{"compound": "Co₃Al₄", "space_group": "R3m", "method": "GGA-PBEsol", "a-axis lattice constant [Å]": 2.702, "cell length c [Å]": 42.65}
{"compound": "Na₂CS₃", "space_group": "C2/c", "method": "r²SCAN", "a-axis lattice constant [Å]": 10.00, "lattice constant b [Å]": 6.331, "cell length c [Å]": 8.517}